Computed values

Q: What does PBE give for PdNi$_3$Si$_4$ in Pm, #6?
A: The density is 6.324 g/cm³, the mean distance to the nearest neighbour is 2.321 Å, the lattice constant a is 5.311 Å, the lattice constant b is 3.374 Å, the lattice constant c is 5.785 Å and the β of the conventional cell is 90.26 °.

Task: estimate the PBE result for SnPbSi in Cm.
Answer: density 6.053 g/cm³, mean distance to the nearest neighbour 2.580 Å, lattice constant a 14.88 Å, lattice constant b 4.472 Å, lattice constant c 6.451 Å and β of the conventional cell 115.2 °